DFT results

a mean-field microkinetic model on RPBE//rev-vdW-DF2 (worse than guessing on published processes) run on thermal-mode ALD Ir on Ir(111) (precursor: Ir(2,4-pentanedionate)(CO)2, co-reactant: N2H4), doses: 10 Pa for 2 s then 100 Pa for 10 s, with 5 s purges, acac: acetylacetonate (remark: this model missed its lab check; the model has no sink for the precursor's carbon, so any that stays limits growth; self-limited growth) finished: net growth per cycle (GPC) of Ir at 300 °C = 0.25 atoms/nm², net growth per cycle (GPC) of Ir at 400 °C = 0.32 atoms/nm²
HSE run on O-vacancy defect near the interface between Si4O5N2 and Si(001), 4.7 Å into the amorphous Si4O5N2 from interface 1, total charge 0, reaction: among the atoms of Si-Si + H2O, a step that breaks O-H and forms Si-H (remark: one path at one site in one model; a more direct path may be much lower; may include a change elsewhere in the stack; not checked against measurements) finished: activation barrier in the forward direction = 0.15 eV, reverse activation energy = 3.47 eV
ωB97M-V/C-PCM//B3LYP-D4 run on aqueous Sn(OH)3-OSn(OH)3 + OH⁻ reaction (Sn–O cleavage, SnO2 cluster model), 4 further explicit waters, etchant at 1 mol/L, hydrolysis (remark: this method missed its lab check; includes the metal's uptake of water; the metal may hold too few waters; forms with a further bridge, which can be much lower, were left out) finished: Gibbs free energy of the reactant complex relative to the separated reactants at 25 °C = -152.9 kJ/mol, Gibbs energy of activation Δ‡G from separated reactants (tin–oxygen bond cleavage, T = 25 °C) = -105.8 kJ/mol, G(product complex) − G(separated reactants) at 25 °C = -110.8 kJ/mol
HSE06 on r2SCAN+rVV10 geometries run on 180° wall between polar domains on the (11-20) plane of wurtzite ZnO, the armchair inversion boundary, at +4% biaxial strain across the polar axis (remark: not checked against measurements; small changes of the gap are unreliable) finished: theoretical electronic band gap (of a single domain, on the supercell's k-mesh) = 2.50 eV, theoretical electronic band gap (with the walls, on the supercell's k-mesh) = 2.50 eV, valence band edge relative to the single-domain value = 0.01 eV, conduction band edge energy referenced to the single-domain conduction band edge = 0.01 eV